DFT results

formula  space group  case  method  remark  volume [Å^3/atom]
MgCdHF$_3$  Cmcm  9 GPa  PET-OMat-S (machine-learned potential)  -  11.7
Ga5As3Sb2  R3m  -  GGA-PBE  -  26.3
V2SeTe  P-6m2  -  GGA-PBEsol  not the ground state  18.6
Mg$_2$ZnO$_3$  P$\bar{6}$m2  -  MACE-MPA-0 (machine-learned potential)  -  11.4